Formula	Symmetry	Theory	Remark	E_form [eV atom⁻¹]
CaSn3Se4	Pm-3m, no. 221	SCAN+rVV10	-	-0.86
Sn4GeSe5	I4, no. 79	r2SCAN+rVV10	doubtful: it includes the strain energy of another functional's geometry	-0.38
La2RhPd	P4/mmm, no. 123	DFT (r2SCAN)	-	-0.75
KNaS	P6_3/mmc, no. 194	MACE-MPA-0 (machine-learned potential)	-	-1.04
Au3BiSe4	I-42m, no. 121	DFT-PBEsol	-	0.05
BaMgSe2	Cmcm, no. 63	DFT-PBEsol	-	-1.63
CdHg2S3	Cmc2_1, no. 36	AM05	-	-0.49
CuHg2GaTe4	I-4, no. 82	r2SCAN+D3(BJ)-ATM	-	-0.25
Pt4AuCuSn2	Amm2	SevenNet-l3i5 (machine-learned potential)	-	-0.29
In2Ga2AlP5	Imm2, no. 44	DFT (LDA)	doubtful: it includes the strain energy of another functional's geometry	-0.36
CsRb3Sr2Ca2As4	Fmm2, no. 42	r2SCAN+D3(BJ)	doubtful: it includes the strain energy of another functional's geometry	-1.02
Cs2PdSe2	Immm	mBEEF	-	-1.02